Computed values

Task: estimate the rev-vdW-DF2 result for the dissociation of adsorbed O2 into 2 O adatoms on Rh(111) at a Cp coverage of 1.9 nm⁻² (simulation cell of 1.57 nm² in the surface plane) (remark: this method missed its lab check on clean surfaces' barriers; the clean surface's value is doubtful; the clean surface's cell may differ in width).
Answer: transition-state destabilization relative to the clean surface, both energies referenced to the gas (positive = less stable) -0.25 eV

Task: estimate the HSE06 on r²SCAN geometries result for an O atom (bonded to 3 In; to 4 In without the defect; 3.65 Å from the defect) at an O vacancy (charge 0; the missing O was bonded to 3 In; nearest metals In at 1.5 Å, In at 2.0 Å, In at 2.3 Å, In at 3.4 Å and In at 3.6 Å) in amorphous In2O3 (remark: such values missed their lab check; a learned potential made the glass; it may ionize in a larger cell).
Answer: ¹⁷O NMR quadrupolar coupling parameter C_Q 4.07 MHz

Task: estimate the r²SCAN+rVV10 result for the reaction H2 → H* + H* (on the surface's metal atoms) on bare tetragonal W2N(001), of the β-Mo2N type (1.46 nm² cell) (remark: not checked against measurements; the slab has a lower form).
Answer: ΔE_rxn (separated reactants → adsorbed products, surface annealed) -1.41 eV

Q: What does r2SCAN give for an In atom (bonded to 4 O; 3.14 Å from the defect) at an O vacancy holding one H (charge -1; as H on metal; the missing O was bonded to 2 Ga and 1 Zn; nearest metals Ga at 1.4 Å, Ga at 1.4 Å, Zn at 1.9 Å, Ga at 3.8 Å and In at 3.8 Å) in low-density non-crystalline InGaZnO4 (mass density 5.24 g/cm³) (remark: such values missed their lab check, which had only other elements; a learned potential made the glass; metals trap two of the electrons, and in HSE06 such forms are almost never as stable as charge +1)?
A: The ¹¹⁵In nuclear quadrupole coupling constant (C_Q) is 227 MHz and the η (EFG) is 0.50.

Q: What does binary-encounter-Bethe (BEB) theory on Hartree-Fock orbitals with an ωB97M-V threshold give for gaseous TaCl5(NCMe) (name: (acetonitrile)pentachlorotantalum) (remark: not checked against measurements; its ionization threshold is unsure; Hartree-Fock's electronic state may differ from DFT's)?
A: The total electron-impact ionization cross section Q_ion(100 eV) is 24.0 Å², the total electron-impact ionization cross section Q_ion(200 eV) is 18.9 Å², the total electron-impact ionization cross section Q_ion(500 eV) is 11.0 Å² and the total electron-impact ionization cross section Q_ion(1000 eV) is 6.64 Å².

Q: What does PBEsol ΔSCF on r²SCAN+rVV10 geometries give for a Ta atom (in Cl4Ta; bonded to 4 Cl, and to 3 Ir of the surface) of the adsorbed product of the step TaCl5 → TaCl4* + Cl* on bare Ir(111) (coverage 0.98 per nm²) (remark: not checked against measurements; the product may have lower forms; less sure for a transition metal in a compound)?
A: The tantalum 4f7/2 core-electron binding energy shift (ΔCEBE) from Ta bonded to 5 Cl in gaseous TaCl5, after addition of the work function of the surface without adsorbate is -3.47 eV.

Task: estimate the DD-r²SCAN result for the point defect Y_Ge in alpha-quartz GeO2 [P3121] (lowest-energy configuration for each charge state) (remark: not checked against measurements).
Answer: Ω_rel for q = -1 with EF at the valence-band maximum 22.6 Å³, defect relaxation volume in charge state -1 at EF = E_CBM 15.0 Å³, slope of defect formation energy vs. (001) biaxial tensile strain, charge state -1, Fermi level at VBM -82 meV/%, strain derivative of the defect formation energy for uniaxial stress along [100] (tensile strain positive), charge state -1, EF at the VBM, minimum over defect orientations -54 meV/% and maximum strain derivative of the defect formation energy over orientations, uniaxial tension along [100], charge state -1, Fermi level at the VBM 19 meV/%

Task: estimate the r2SCAN result for interstitial N at the L1_2 Al3Sc Σ5 (310)[001] symmetric tilt grain boundary (solute coverage 0.95 atoms/nm²).
Answer: minimum N-Al distance 1.92 Å, minimum N-Sc distance 2.27 Å and dilation normal to the GB plane relative to the clean GB 0.03 Å

Task: estimate the r2SCAN result for a Σ = 13 (431)[-111] symmetrical tilt grain boundary decorated with aluminum in face-centred cubic Cu (solute in place of Cu, solute density per area 3.07 nm⁻²).
Answer: minimum Al-Cu distance 2.51 Å, Bader-analysis charge state of the aluminum solute (negative = electrons gained) 1.49 e and dilation normal to the GB plane relative to the clean GB 0.07 Å

Task: estimate the r2SCAN result for Chevrel-phase YMo6S8 [R-3] (geometry optimized at the r²SCAN level).
Answer: average Fermi velocity 2.05 ×10⁵ m/s

Q: What does HSE06-D3(BJ)//r²SCAN+rVV10 with a CCSD(T) cluster correction give for the etch step (*Si)3Si• + NF3(g) → (*Si)3SiF + NF2(g) (the dangling bond taking F from NF3) on Si(111) capped by a monolayer of F, one on each topmost Si (lateral cell area of 1.15 nm²) (remark: this method missed its lab check on barriers; semilocal DFT tends to lower or remove radicals' barriers)?
A: The energy barrier from the adsorbed state is 0.39 eV, the ΔETS (relative to the separated reactants) is 0.27 eV, the energy barrier of the back reaction from the adsorbed products is 3.60 eV and the overall energy barrier, desorption included (largest energy rise from any state to any later state) is 0.39 eV.

Task: estimate the r²SCAN ΔSCF on r²SCAN+rVV10 geometries result for a C atom (in C5H9O2; bonded to H, O and 2 C) of reacted acetylacetone (enol) (turned into C5H9O2 (with H from the slab, on Si)) on H/Si0.5Ge0.5(100)-(2×1) with two H per dimer, one on each atom (areal coverage of 0.82 per square nanometer) (remark: not checked against measurements; one random arrangement of the alloy; other products may be lower).
Answer: EB(C 1s) − EB(C 1s of Hacac gas, site bonded to O and 2 C with heavy atoms at 1.31, 1.38 and 1.49 Å) -1.92 eV, initial-state part of the C 1s shift (relative to C bonded to O and 2 C in gaseous Hacac, 1.31, 1.38 and 1.49 Å from its heavy neighbours) -0.43 eV and final-state (screening) part of the C 1s shift (relative to C bonded to O and 2 C in gaseous Hacac, 1.31, 1.38 and 1.49 Å from its heavy neighbours) -1.49 eV

Q: What does r2SCAN give for polar orthorhombic (Pca21) HfO2 with In on 6.25% of the cation sites and Nb on 6.25% of the cation sites (stress-free, one quasi-random Hf28In2Nb2O64 cell) (remark: not checked against measurements)?
A: The VRH bulk modulus is 209 GPa and the VRH shear modulus is 112 GPa.

Task: estimate the ωB97X-D3(BJ) result for the transition state of the gas-phase reaction MoOCl4 + SiH(OSiH3)3 → MoH(OSi(OSiH3)3)Cl4 (singlet path; second reactant: a molecular model of a hydride; surface modeled: silica).
Answer: magnitude of ν_imag 290 cm-1, length of the additional Mo-Si bond between the two reactants 2.87 Å, Mayer bond order for the additional inter-reactant Mo-Si bond 0.26 and total Hirshfeld charge of the reactant 1 fragment -0.12 e

Q: What does LDA give for a rock-salt MgO supercell with 4 of its 16 Mg atoms replaced by Be (one quasi-random cell, (111) film at 0% biaxial strain, space group P1, pseudocubic axes a ≤ b ≤ c, single domain at 0 K and fixed strain) (remark: not checked against measurements; for one orientation of the dopants; r2SCAN+rVV10 misses the rise in permittivity seen in real (Be,Mg)O films)?
A: The effective dielectric constant perpendicular to the film plane over a ±1 MV/cm field range is 9.14, the out-of-plane induced polarization at 1 MV/cm is 0.72 μC/cm² and the stored energy density at an out-of-plane field of 1 MV/cm is 0.36 J/cm³.

Task: estimate the a collision-limit estimate on r²SCAN-D4//PBE0-D3(BJ) result for the gas-phase reaction GeCl3(dmae) → GeCl3 + dmae (dmae: 2-dimethylaminoethoxo) (remark: not checked against measurements).
Answer: log10 of an upper bound on the high-pressure rate constant in s⁻¹ at 200 °C -14.1, log10 of an upper bound on the high-pressure rate constant in s⁻¹ at 300 °C -8.0 and log10 of an upper bound on the high-pressure rate constant in s⁻¹ at 400 °C -3.7